Calculated properties

Compound & Space group & Case & Functional & Remark & Lattice thermal conductivity at room temperature with defect scattering from force-constant changes only [W/(m·K)] \\
\hline
α-gallium oxide & No. 167 & C$_\text{O}$ center, 1×10²⁰ defects per cm³ in the -1 charge state, 1 unpaired spin each, without phonon-carrier scattering, isotropic average & HSE06 (partly with r2SCAN force constants) + T-matrix and Boltzmann transport & the same calculation in r2SCAN missed its lab check on dopants that give free carriers; the defect's scattering is probably a little low; leaves out scattering by the defect's spin or reorientation; the change in the bonds probably reaches beyond the atoms calculated & 13.9 \\